SiMe3(NHSiMe3) adsorbed on Si(100)-(2×1), with one OH and one H on each dimer, and every OH on the same side of the row, intact molecule, surface coverage 0.85 nm^-2 by HSE06-D3//r²SCAN+rVV10 (remark: not checked against measurements) → electronic adsorption energy ΔE_ads, exothermic negative -0.98 eV
SF4 adsorbed on fluorinated α-Al2O3(0001), with 15.3 bridging F per nm², coverage 0.73 per nm², intact by RPBE-D3//r²SCAN+rVV10 (remark: not checked against measurements) → electronic adsorption energy ΔE_ads, exothermic negative -0.21 eV
HBr adsorbate on the (101) surface of α-cristobalite SiO2 with a single silanol coverage of 4.9 per nm², intact molecule, surface coverage 0.61 nm^-2 by RPBE-D3//r²SCAN+rVV10 (remark: the same calculation in r2SCAN+rVV10 missed its lab check) → electronic adsorption energy ΔE_ads, exothermic negative -0.30 eV
EtOH adsorbed on aminated monoclinic HfO2(001), with 3.8 bridging NH2 and 3.8 bridging OH per nm², intact molecule, surface coverage 0.95 nm^-2 by rev-vdW-DF2//r²SCAN+rVV10 (remark: not checked against measurements; the surface is metastable, as it has a lower form) → electronic adsorption energy ΔE_ads, exothermic negative -0.93 eV